Simulation summary

atomic N adsorbed on Ir(111) precovered with 5.8 NH per nm², 1.03 nm² cell | rev-vdW-DF2 | shortest interfacial N–Ir bond, adsorbate N to surface Ir: 1.95 angstrom